Simulation summary

We ran SCAN on neutral antisite aluminum on the zinc sublattice ($\mathrm{Al_{Zn}}$) in zinc aluminate spinel (supercell size: 28 atoms) and found that its computed largest E$_{g}$ near the Fermi energy is 4.406 eV and its computed energy gap between occupied and unoccupied states is 0.000 eV.

When Te substituting for As in K2Be2AsP in P-6m2 (1 in 4) is calculated with GGA-PBE (remark: doubtful: the moment doesn't fit the electron count, so bands are partly filled on this k-mesh), the computed largest E$_{g}$ near the Fermi energy is 1.109 eV and the computed energy gap between occupied and unoccupied states is 0.000 eV.

We ran GGA-PBEsol on ordered Si$_{0.5}$Ge$_{0.5}$ in #51 and found that its computed largest E$_{g}$ near the Fermi energy is 0.274 eV and its computed energy gap between occupied and unoccupied states is 0.274 eV. Measurements on Si0.5Ge0.5 (alloy, amorphous) find an optical gap of 1.43 eV (film, hydrogenated a-Si,Ge:H, about 50 at.% Ge, magnetron sputtered, Tauc plot).

When Ag2BrI in R3m is calculated with HSE06@PBE, the computed largest E$_{g}$ near the Fermi energy is 2.108 eV and the computed energy gap between occupied and unoccupied states is 2.108 eV.

When a neutral sulfur monovacancy ($\mathrm{V_{S}}$) (site 1 of 6) in MgZn$_{2}$S$_{3}$ in #8 (supercell size: 36 atoms) is calculated with HSE06@PBE, the computed largest E$_{g}$ near the Fermi energy is 2.431 eV and the computed energy gap between occupied and unoccupied states is 2.431 eV.

We ran GGA-PBEsol on nitrogen-site carbon ($\mathrm{C_{N}}$) (site 1 of 2) in Ti$_{2}$N$_{2}$O in #9 (8.33% C doping) (remark: doubtful) and found that its computed largest E$_{g}$ near the Fermi energy is 0.512 eV.

We ran r²SCAN on oxygen-site phosphorus ($\mathrm{P_{O}}$) (next to 2 Al and 2 Sc) in scandium aluminate in #155 (sublattice concentration 1/24) and found that its computed largest E$_{g}$ near the Fermi energy is 1.727 eV and its computed energy gap between occupied and unoccupied states is 1.119 eV.

When silicon-site aluminum ($\mathrm{Al_{Si}}$) (site 3 of 3) in 6H-silicon carbide (sublattice concentration 1/24) is calculated with GFN1-xTB (tight binding), the computed largest E$_{g}$ near the Fermi energy is 2.098 eV and the computed energy gap between occupied and unoccupied states is 0.000 eV. When undoped SiC (6H, P63mc) is measured, the band gap is 2.9 eV.